formula	space group	system	theory	result	experiment
hexagonal GaN (gallium(III) nitride)	P6$_3$/mmc	started as NiAs type	PBE	theoretical E$_g$^dir 1.319 eV	GaN (2H, P63mc): band gap = 3.4 eV
orthorhombic NbMo$_3$	Cmmm	-	r2SCAN+SOC	DOS within ~0.2 eV of E$_F$ 0.469 states/eV per atom; mean carrier speed at the Fermi energy 7.386 10⁵ m/s	-
cubic Sr$_2$PbZrO$_6$	Fm$\bar{3}$m	at 5 GPa	SevenNet-0 (machine-learned potential)	volume per atom 14.7 Å³/atom	-
orthorhombic ZrS$_2$ (zirconium(IV) sulfide)	Pca2$_1$	-0.75% uniaxial strain along [100]	PBEsol	electron effective mass m* 0.86 mₑ	-
hexagonal AlBNP	P$\bar{6}$m2	-	LDA	volume per atom 15.1 Å³/atom	-
orthorhombic RuCo$_2$NiSi$_8$	Pmmm	-0.75% biaxial strain in the (001) plane	r2SCAN	DOS within ~0.4 eV of E$_F$ 0.319 states/eV per atom; average in-plane normal stress (+ tensile, − compressive) -2.233 GPa	-
B1-molybdenum mononitride	Fm$\bar{3}$m	-	optB88-vdW	DOS within ~0.2 eV of E$_F$ 0.897 states/eV per atom; mean carrier speed at the Fermi energy 5.755 10⁵ m/s	-
monoclinic CoCuGeSi	Pm	+1.6% uniaxial strain along [010]	MACE-MPA-0 (machine-learned potential)	energy relative to the unstrained structure 0.504 meV atom⁻¹; uniaxial stress (tension positive) 0.805 GPa	-